DFT results

LuLiS2(101) slab (I41/amd, no. 141), 9.5 Å thick film
functional: GGA-PBEsol
calculated minimum vertical band gap: 2.439 eV

ZnHfMg, film with its surfaces parallel to the (100) planes, thickness: approx. 8 Å
functional: HSE12s
calculated electronic band gap: 0.00 eV

ZrSnO3 (R-3, no. 148)
functional: DFT-LDA
remark: doubtful
average electron effective mass: 0.89 mₑ

TaW3Se7Te (P3m1), neutral Se vacancy (site 6 of 7), 48-atom cell, from the pure elements
functional: rVV10
formation energy: 3.14 eV

MoLi2NaO3F3 (R3, no. 146)
functional: r2SCAN meta-GGA
volume: 11.1 Å³ per atom

In3Ni2 (P-3m1, no. 164), Mg replacing Ni (Mg_Ni), 1 in every 12 substituted
functional: DFT-LDA
mean density of states in a window of roughly ±0.4 eV centred on EF: 0.333 states/eV per atom

NiPdSr2As4 (Pm, no. 6)
functional: HSE06 hybrid DFT
remark: doubtful: the average over energy may be far from the value at the Fermi level itself, and can even change the other way
mean density of states in a window of roughly ±0.4 eV centred on EF: 0.300 states/eV per atom

lithium monoarsenide(010) slab (P21/c, no. 14), 10.5 Å thick film
functional: DFT-LDA
surface energy: 0.76 J/m^2

trivanadium silicide (C2, no. 5), Zn replacing Si (Zn_Si), 1 in every 8 substituted
functional: r2SCAN meta-GGA
substitutional energy: 2.42 eV

In2Mg (I4/mmm, no. 139), neutral Mg-on-In antisite defect (Mg_In), Mg-rich limit, 27-atom supercell
functional: DFT-LDA
remark: doubtful: it includes the strain energy of another functional's geometry
formation energy: -0.21 eV

CuAuRh2Mg4 (R-3m, no. 166)
functional: r2SCAN-L
mean density of states in a window of roughly ±0.4 eV centred on EF: 0.379 states/eV per atom

scandium sesquiselenide (P-3m1, no. 164), 2D slab, layer count 3
functional: DFT-LDA
conduction band minimum below the vacuum level: 5.14 eV

Ga4Cu3InO8 (Pmm2, no. 25), neutral Cu vacancy defect (Vac_Cu) (site 1 of 3), 32-atom supercell, referenced to the pure elements
functional: r2SCAN meta-GGA
formation energy: 1.18 eV

Zr2TiGeO8 (C222), V substituting for Ti, 1 in 4
functional: r2SCAN meta-GGA
total spin moment ms of the cell: 1 Bohr magnetons
maximum atom-resolved spin moment: 0.815 Bohr magnetons

Hf5Ge3N (P63/mcm), neutral C interstitial, 36-atom cell
functional: optB88-vdW
mean density of states in a window of roughly ±0.4 eV centred on EF: 0.381 states/eV per atom

ZnAg2Sc(010) slab (Cmcm, no. 63), 10.2 Å thick film
functional: PET-OMat-S (machine-learned potential)
surface energy: 0.92 J/m^2